First-principles data

orthorhombic Al7GaN8 [Fmm2], V_Al (q = 0) center (site 3 of 4), cell size N_atoms = 48; AM05 (remark: doubtful: the moment doesn't fit the electron count, so bands are partly filled on this k-mesh); net spin moment of the cell: 0.538 μB; largest spin moment on one atom: 0.047 μB
GeSe2 [Fdd2], Re substituting for Ge (site 1 of 2), 1 in 12; r2SCAN; net spin moment of the cell: 1 μB; largest spin moment on one atom: 0.608 μB
monoclinic KN2O2SF5 [P2_1/m], Cl_S center, substitution level 1/4; r2SCAN+D3(BJ); net spin moment of the cell: 1 μB; largest spin moment on one atom: 0.382 μB
InGaAl4Sb6 [P1], neutral Sb vacancy (site 5 of 6), 24-atom cell; r2SCAN (remark: doubtful); net spin moment of the cell: 0.333 μB; largest spin moment on one atom: 0.053 μB
InGa6AsSb6 [P1], neutral Ga vacancy (site 3 of 6), 42-atom cell; rMS-RPBEl (remark: doubtful: the moment doesn't fit the electron count, so bands are partly filled on this k-mesh); net spin moment of the cell: 0.778 μB; largest spin moment on one atom: 0.104 μB
orthorhombic NiCN2 [Cmcm], As_N center, substitution level 1/16; vdW-DF-C09; net spin moment of the cell: 0.088 μB; largest spin moment on one atom: 1.147 μB
orthorhombic ScSCl [Pmmn], Sn_Sc center, substitution level 1/8; r2SCAN; net spin moment of the cell: 0.996 μB; largest spin moment on one atom: 0.269 μB
scheelite-type YVO4 [I41/a], Li substituting for V, 1 in 8; r2SCAN; net spin moment of the cell: 4 μB; largest spin moment on one atom: 0.777 μB
beta-TeO3, Li_Te center, substitution level 1/8; PBEsol; net spin moment of the cell: 5 μB; largest spin moment on one atom: 0.580 μB
wolframite-type MgMoO4 [P2/c], Pd substituting for Mg, 1 in 4; LAK; net spin moment of the cell: 2 μB; largest spin moment on one atom: 1.343 μB
orthorhombic KPO2F2 [Pnma], Si_P center, substitution level 1/4; PBEsol; net spin moment of the cell: 1 μB; largest spin moment on one atom: 0.393 μB
cubic Cu3Pt [Pm-3m], vanadium incorporated on the Pt sublattice, substitution level 1/8; HSE12s (remark: doubtful); net spin moment of the cell: 3.522 μB